Within r2SCAN meta-GGA, La3Pd2Zn4 [C2/m] is found to have a modulus of elasticity in shear of 15.1 GPa, a Young's modulus of 42.1 GPa, a Poisson's ratio (μ) of 0.39, a ρ_calc of 7.29 g/cm³, a hydrostatic bulk modulus of 60.7 GPa and a universal elastic anisotropy index of 0.40.